BEEF-vdW predicts that Co2Pd2Ni3 in Cm, No. 8 has a net magnetic moment of 0.89 μB/atom. DFT (r2SCAN) gives Sc3FeS6 in R-3, No. 148 a net magnetic moment of 0.50 μB/atom. DFT (LDA) gives FePd3B4 in Pmm2, No. 25 (ferromagnetic alignment) a net magnetic moment of 0.12 μB/atom. SCAN gives Rh4NiCu in P3m1, No. 156 (remark: doubtful: the cell isn't fully relaxed) a net magnetic moment of 0.32 μB/atom. N12 predicts that Zr2Fe3Co in P63/mmc, No. 194 (same cell size and shape as Nb2Fe3Co) has a net magnetic moment of 0.21 μB/atom. DFT (r2SCAN) gives EuCoRh4P2 in Immm, No. 71 a net magnetic moment of 0.99 μB/atom. DFT (r2SCAN) gives ZrOsCoGa in F-43m, No. 216 (same cell size and shape as ZrFeCoGa) a net magnetic moment of 0.00 μB/atom. DFT (LDA) gives Co4AlB in I422, No. 97 (ferromagnetic alignment) a net magnetic moment of 0.62 μB/atom. DFT-PBEsol predicts that Mn2Ni4PtPd in Pmmm, No. 47 ((001)-plane biaxial strain: +1.5%) has a net magnetic moment of 1.18 μB/atom. As measured, unstrained FePt3 (disordered fcc, Fm-3m) has a saturation moment per atom of 1 μB (disordered by cold working, low temperature). HSE12s gives FePt3 in I4/mmm, No. 139 ((001)-plane biaxial strain: -1.5%) a net magnetic moment of 1.23 μB/atom. DFT (LDA) gives Mn2Hf2CSi2 in I4/mmm (spins ferromagnetic) a net magnetic moment of 0.21 μB/atom. hybrid DFT (HSE06) gives MnNi14Sn in P4/mmm, No. 123 a net magnetic moment of 0.89 μB/atom. DFT-PBEsol gives Cs2NaFeBr6 in Fm-3m (remark: not the ground state) a net magnetic moment of 0.50 μB/atom. HSE06+D3(BJ) gives UO2Br in Cmcm, No. 63 (uniaxial strain ε = +0.8% along [100]) a net magnetic moment of 0.25 μB/atom. DFT (r2SCAN) predicts that NiCr2SnO6 in R3, No. 146 ((11-20)-plane biaxial strain: -1.5%) has a net magnetic moment of 0.40 μB/atom. DFT-PBEsol gives CrFe2S4 in P-1, No. 2 (remark: doubtful) a net magnetic moment of 0.00 μB/atom. rev-vdW-DF2+SOC gives U2Ir2In in P4/mbm, No. 127 a net magnetic moment of 0.18 μB/atom. DFT-PBEsol gives Cd3Dy in I4/mmm, No. 139 (uniaxial strain ε = +1.2% along [110]) a net magnetic moment of 0.00 μB/atom. hybrid DFT (HSE06) predicts that Mn2Co3NiAu2N in Fmm2, No. 42 has a net magnetic moment of 1.61 μB/atom. rVV10 gives VCdBr4 in C2/m, No. 12 (uud state) a net magnetic moment of 0.17 μB/atom. DFT-PBEsol gives LiRuBi2O6 in R3 (remark: not the ground state) a net magnetic moment of 0.26 μB/atom. DFT (LDA) predicts that Co5PtAl6 in Cmmm has a net magnetic moment of 0.08 μB/atom. hybrid DFT (HSE06) gives CrPtF6 in P-1 (spins ferromagnetic) a net magnetic moment of 0.25 μB/atom. rSCAN predicts that MoFeIr2 in Pmmm, No. 47 (same cell size and shape as CrFeIr2) has a net magnetic moment of 0.70 μB/atom. DFT-PBEsol predicts that UFeAs2 in P4/nmm, No. 129 (uniaxial strain ε = +1% along [100]) has a net magnetic moment of 0.09 μB/atom. AM05 gives BaRuSbO6 in P312, No. 149 a net magnetic moment of 0.32 μB/atom. DFT (LDA) gives Na2VS2F in C2/m (+3.38% shear strain between [010] and [100]) a net magnetic moment of 0.00 μB/atom. DFT (r2SCAN) predicts that Zr5CrN6 in C2/m (remark: not the ground state) has a net magnetic moment of 0.23 μB/atom. PBEsol+U gives Na2MnF6 in P-31m, No. 162 (FM) a net magnetic moment of 0.33 μB/atom. DFT (r2SCAN) gives MnCu5As in P4/mmm (at 10 GPa) a net magnetic moment of 0.63 μB/atom. HSEsol gives Y6Co4AgAu in I4/mmm, No. 139 a net magnetic moment of 0.27 μB/atom. HSE03 predicts that Co3Ge in Fm-3m, No. 225 has a net magnetic moment of 1.14 μB/atom.